formula	case	theory	remark	stable charge q between the valence and conduction band edges of a-InGaZnO4 [e]
substitutional In on the Si site near the a-SiO2/a-InGaZnO4 interface, model 2	at a depth of 3.0 Å in amorphous SiO2 from interface 1, 4-fold coordinated by O	DFT (r2SCAN)	one site in one model; shallow levels aren't counted; a charge that is stable in HSE06 wasn't tried in r2SCAN	-1